Simulation summary

trigonal VSe2 (space group P-3m1), two-dimensional structure, thickness of 3 layers / PBE+D3(BJ) (remark: not the ground state; doubtful) / net magnetic moment μ 0.10 Bohr magnetons per atom
monoclinic Be6Te5Se (space group Cm) / GFN1-xTB (tight binding) / bulk elastic modulus 86 GPa
CoFe, (001)-cut slab, approximately 8 Å thick, {110} in cubic notation, with copper replacing the outermost iron / PBEsol / vacuum work function 4.92 eV
rhombohedral ZrSSe (space group R3m), two-dimensional structure, 1 ML / PBE+D3(BJ) / cleaving energy 0.42 J/m2
nitratine (NaNO3) (space group R-3c), Zn substituting for Na, 1 in 8 / PET-OMat-S (machine-learned potential) / substitutional energy 2.52 eV
HfSi, (10-10)-cut slab, ~13 Å thick, outermost Si replaced by C / PBE / mean NN distance 2.585 Å / thickness excluding van der Waals radii 10.37 Å / separation between a replacement atom and the closest atom in the rest of the thin film 2.390 Å
hexagonal GaPb3 (space group P6_3/mmc), neutral missing Ga atom (v_Ga), 24-atom simulation cell, Ga-rich chemical potentials / PBE / energy of formation 0.11 eV
monoclinic Ga3AlP3As (space group Cm) / LDA / volume 20.6 A^3/atom
GeSSe (space group P-3m1), In substituting for Ge (next to 6 Se), 12.5% In / PBE+D3(BJ) / mean density of states in a window of roughly ±0.4 eV centred on EF 0.246 states/eV per atom
rhombohedral Ga4AlAs5 (11-20) (space group R3m), 4.1 Å thick film / optB88-vdW / EA 3.65 eV
wurtzite InN (11-20), 3.5 Å thick film / LDA / theoretical band-gap energy 1.25 eV [experiment: bulk InN (wurtzite, P63mc): band gap = 0.69 eV (298 K)]
willemite-II Si3N4, neutral native N interstitial (N_i), 28-atom simulation cell, N-rich chemical potentials / r2SCAN+rVV10 (remark: doubtful: it includes the strain energy of another functional's geometry) / energy of formation 4.94 eV
tetragonal Mg2SnZnO4 (space group P4/mmm) / HSE06 / theoretical band-gap energy 0.00 eV
orthorhombic K2SbNbO6 (space group Pmm2), Ba substitutional on K (Ba_K), 1 in every 8 substituted / r2SCAN / unit-cell parameter a 4.011 Å / b lattice parameter 8.022 Å / c 4.048 Å / average bond length at the dopant site (12 nearest neighbors) 2.823 Å / volume change per atom 2.982 %
zinc-blende GaAs (110) (space group F-43m), 4.0 Å thick film / PBEsol+D3 (remark: doubtful: it includes the strain energy of another functional's geometry) / E_surf 0.70 J/m2 [experiment: surface energy = 0.76 J/m² ((110) face, fracture surface energy)]
tetragonal Sr2ZrTiO6 (100) (space group I4/m), 5.6 Å thick film / SevenNet-0+D3(BJ) (machine-learned potential) / E_surf 1.10 J/m2
C, P substitutional (P_C) in a sheet, 1.39% P-doped / r2SCAN (remark: doubtful) / vacuum work function 4.21 eV
Hf3Ru3BiP2 (space group P-6) / PET-OMat-S (machine-learned potential) / volume 16.9 A^3/atom
NiAs-type NiBi (space group P63/mmc), (10-10) surface, 10.7 Å film / r2SCAN / vacuum work function 4.21 eV
wurtzite CuI (space group P63mc), Cd substituting for Cu, 1 in 18 / PBEsol / substitutional energy 0.94 eV
β-PbF2 (111), 13.8 Å thick film / PBE / EA 2.34 eV
tetragonal SnCuO2 (space group P4mm) / PBE+D3(BJ) / formation energy per atom -0.82 eV/atom
cubic RbCl (110) (space group Pm-3m), 16.5 Å thick film / PBE+D3(BJ) (remark: doubtful: it includes the strain energy of another functional's geometry) / E_surf 0.30 J/m2
Hf4TiCrN6 (space group Cmmm) / PBE / volume 11.1 A^3/atom